{"formula": "MgO", "sg": "#225", "case": "oxygen-site nitrogen complexed with magnesium-site sodium, charge +1, spin 1/2, about Cs symmetry, nucleus: O with 6 Mg at 2.09 to 2.15 Å, 2.71 Å from the atom with the most spin, mean of 2 alike", "xc": "DD-PBE0 on HSE06 geometries", "remark": "this charge is never the stable one", "isotropic ¹⁷O hyperfine coupling a [MHz]": -4.51, "axial ¹⁷O hyperfine coupling b (A∥ = a + 2b) [MHz]": -4.22, "net spin on the atom (in its Voronoi cell) [electrons]": 0.022}
{"formula": "HfSiO4", "sg": "#141", "case": "hafnium-site copper, charge -2, spin 1/2, about C2v symmetry, nucleus: O with 1 Si at 1.63 Å and 2 Hf at 2.11 to 2.30 Å, 4.49 Å from the atom with the most spin, mean of 2 alike", "xc": "DD-PBE0 on HSE06 geometries", "isotropic ¹⁷O hyperfine coupling a [MHz]": -2.06, "axial ¹⁷O hyperfine coupling b (A∥ = a + 2b) [MHz]": -0.67, "quadrupole coupling eQVzz/h of ¹⁷O [MHz]": -3.03, "net spin on the atom (in its Voronoi cell) [electrons]": 0.003}
{"formula": "theta-Al2O3", "case": "oxygen-site nitrogen complexed with oxygen-site nitrogen, charge -1, spin 1/2, on the O site with 3 Al at a mean 1.79 Å and the O site with 3 Al at a mean 1.79 Å, about C2h symmetry, nucleus: O with 3 Al at 1.74 to 1.87 Å, 2.94 Å from the atom with the most spin, mean of 4 alike", "xc": "r2SCAN on HSE06 geometries", "remark": "this charge is never the stable one; in a test radical the isotropic part was over 25% off the all-electron value", "isotropic ¹⁷O hyperfine coupling a [MHz]": 0.91, "axial ¹⁷O hyperfine coupling b (A∥ = a + 2b) [MHz]": -0.12}
{"formula": "ZrHfO4", "sg": "#7", "case": "hafnium-site chromium, polar orthorhombic phase, Hf and Zr in alternate (001) planes, charge +1, spin 1/2, about C1 symmetry, nucleus: O with 1 Cr at 1.94 Å, 2 Zr at 2.17 to 2.30 Å and 1 Hf at 2.41 Å, 1.94 Å from the atom with the most spin", "xc": "DD-PBE0 on HSE06 geometries", "remark": "may be spin-contaminated", "isotropic ¹⁷O hyperfine coupling a [MHz]": 2.53, "axial ¹⁷O hyperfine coupling b (A∥ = a + 2b) [MHz]": -5.96, "quadrupole coupling eQVzz/h of ¹⁷O [MHz]": -3.61, "net spin on the atom (in its Voronoi cell) [electrons]": -0.004}
{"formula": "baddeleyite-type HfO2", "case": "hafnium-site lutetium, charge 0, spin 1/2, about C1 symmetry, nucleus: O with 2 Hf at 2.00 to 2.09 Å and 1 Lu at 2.14 Å, 2.86 Å from the atom with the most spin", "xc": "HSE", "remark": "a lower, rearranged state exists", "isotropic ¹⁷O hyperfine coupling a [MHz]": -4.34, "axial ¹⁷O hyperfine coupling b (A∥ = a + 2b) [MHz]": -4.21, "quadrupole coupling eQVzz/h of ¹⁷O [MHz]": 1.03, "field-gradient asymmetry η": 0.19, "net spin on the atom (in its Voronoi cell) [electrons]": 0.023, "net s spin on the atom (in its PAW sphere) [electrons]": 0.001}
{"formula": "rutile GeO2", "sg": "P42/mnm", "case": "Tc on Ge's site, charge +1, spin 1, about C2h symmetry, nucleus: O with 3 Ge at 1.88 to 1.91 Å, 3.45 Å from the atom with the most spin, mean of 4 alike", "xc": "PBEsol on HSE06 geometries", "remark": "the ground state is unsure", "isotropic ¹⁷O hyperfine coupling a [MHz]": -5.16, "axial ¹⁷O hyperfine coupling b (A∥ = a + 2b) [MHz]": -0.82, "quadrupole coupling eQVzz/h of ¹⁷O [MHz]": 7.87, "net spin on the atom (in its Voronoi cell) [electrons]": 0.011}
{"formula": "monoclinic ZrO2", "case": "zirconium-site aluminum complexed with zirconium-site germanium, charge 0, spin 1/2, about C1 symmetry, nucleus: O with 1 Al at 1.93 Å and 1 Zr at 2.21 Å, with the most spin", "xc": "PBEsol on HSE06 geometries", "remark": "a lower, rearranged state exists", "isotropic ¹⁷O hyperfine coupling a [MHz]": -31.1, "axial ¹⁷O hyperfine coupling b (A∥ = a + 2b) [MHz]": -98.1, "quadrupole coupling eQVzz/h of ¹⁷O [MHz]": -10.5, "net spin on the atom (in its Voronoi cell) [electrons]": 0.657}
{"formula": "ZnGaInO4", "sg": "#10", "case": "zinc-site lithium complexed with zinc-site lithium, Ga and Zn ordered in rows, charge -1, spin 1/2, about Cs symmetry, nucleus: O with 1 Ga at 1.89 Å and 2 Li at 2.01 Å, with the most spin", "xc": "r2SCAN on HSE06 geometries", "remark": "in a test radical the isotropic part was over 25% off the all-electron value", "isotropic ¹⁷O hyperfine coupling a [MHz]": -95.5, "axial ¹⁷O hyperfine coupling b (A∥ = a + 2b) [MHz]": -122}
{"formula": "alpha-quartz SiO2", "case": "silicon-site mercury, charge +1, spin 3/2, about C1 symmetry, nucleus: O with 1 Si at 1.62 Å and 1 Hg at 1.93 Å, 2.97 Å from the atom with the most spin", "xc": "r2SCAN on HSE06 geometries", "remark": "a lower, rearranged state exists; the ground state is unsure; in a test radical the isotropic part was over 25% off the all-electron value", "isotropic ¹⁷O hyperfine coupling a [MHz]": -8.83, "axial ¹⁷O hyperfine coupling b (A∥ = a + 2b) [MHz]": -10.0}
{"formula": "rutile TiO2", "case": "titanium-site technetium, charge +1, spin 1, about C2 symmetry, nucleus: O with 1 Tc at 1.90 Å and 2 Ti at 2.03 to 2.07 Å, 1.9 Å from the atom with the most spin, mean of 2 alike", "xc": "DD-PBE0 on HSE06 geometries", "isotropic ¹⁷O hyperfine coupling a [MHz]": 0.90, "axial ¹⁷O hyperfine coupling b (A∥ = a + 2b) [MHz]": -6.10, "quadrupole coupling eQVzz/h of ¹⁷O [MHz]": -1.64, "net spin on the atom (in its Voronoi cell) [electrons]": 0.042}
{"formula": "wurtzite ZnO", "sg": "#186", "case": "nitrogen at an interstitial site, charge 0, spin 1/2, about Cs symmetry, nucleus: O with 4 Zn at 1.96 to 1.97 Å, 3.21 Å from the atom with the most spin, mean of 2 alike", "xc": "PBEsol on HSE06 geometries", "isotropic ¹⁷O hyperfine coupling a [MHz]": -2.66, "axial ¹⁷O hyperfine coupling b (A∥ = a + 2b) [MHz]": -1.13, "net spin on the atom (in its Voronoi cell) [electrons]": 0.005}
{"formula": "cubic Y2O3", "case": "yttrium-site aluminum complexed with yttrium-site aluminum, charge +1, spin 1/2, on the Y site with 6 O at a mean 2.28 Å and the Y site with 6 O at a mean 2.28 Å, about C1 symmetry, nucleus: O with 1 Al at 1.85 Å and 3 Y at 2.34 to 2.38 Å, 2.48 Å from the atom with the most spin", "xc": "DD-PBE0 on HSE06 geometries", "remark": "a lower, rearranged state exists", "isotropic ¹⁷O hyperfine coupling a [MHz]": -25.0, "axial ¹⁷O hyperfine coupling b (A∥ = a + 2b) [MHz]": -16.2, "quadrupole coupling eQVzz/h of ¹⁷O [MHz]": -1.44, "net spin on the atom (in its Voronoi cell) [electrons]": 0.092}